Calculated properties

crystal & symmetry & functional & result \\
\hline
SrCuAu4Sn2 & R-3m & DFT-r2SCAN & strontium 4d density of states at the Fermi energy per eV per strontium atom 0.28; copper 3d density of states at the Fermi energy per eV per copper atom 0.076; gold 5d density of states at the Fermi energy per eV per gold atom 0.069; tin 5s density of states at the Fermi energy per eV per tin atom 0.067; tin 5p density of states at the Fermi energy per eV per tin atom 0.42 \\
BiNi$_{2}$Te & Pbcm & DFT-r2SCAN & wavelength at the reflectance minimum 480 nm; reflectance at the dip minimum 47 % \\
VSnS$_{2}$ & R-3m & DFT-r2SCAN & ε$_{2}$ at 0.5 eV excluding the intraband (Drude) term 46; ε$_{2}$ at 0.75 eV excluding the intraband (Drude) term 42; ε$_{2}$ at 1 eV excluding the intraband (Drude) term 24; ε$_{2}$ at 1.25 eV excluding the intraband (Drude) term 12; ε$_{2}$ at 1.5 eV excluding the intraband (Drude) term 8.7; ε$_{2}$ at 2 eV excluding the intraband (Drude) term 6.8 \\
SrIrGa2 & R-3m & DFT-r2SCAN & avg. Bader charge (Sr) 1.41 e; avg. Bader charge (Ir) -1.62 e; avg. Bader charge (Ga) 0.11 e \\
PtPd$_{2}$Rh$_{2}$ & Cmcm & DFT-r2SCAN & ε$_{2}$ at 0.5 eV excluding the intraband (Drude) term 268; ε$_{2}$ at 0.75 eV excluding the intraband (Drude) term 118; ε$_{2}$ at 1 eV excluding the intraband (Drude) term 59; ε$_{2}$ at 1.25 eV excluding the intraband (Drude) term 43; ε$_{2}$ at 1.5 eV excluding the intraband (Drude) term 35; ε$_{2}$ at 2 eV excluding the intraband (Drude) term 23 \\
SnAg$_{2}$CsCl$_{8}$ & P-1 & DFT-HSE06 & calculated energy gap 0.74 eV \\
scheelite-type NbDyO$_{4}$ & - & DFT-r2SCAN & energy separation ΔE to the next valence band 0.00 eV \\
Ag$_{2}$BaGeSe$_{3}$S & P1 & r2SCAN+rVV10 & conduction-band density-of-states effective mass 0.49 m0; 300 K effective density of conduction-band states N$_{C}$ 8.5e+18 cm^-3; energy offset of the second conduction band from the first 1.59 eV; valence-band hole effective mass 0.41 m0; hole DOS effective mass 0.42 m0; effective density of states in the valence band at room temperature 6.7e+18 cm^-3 \\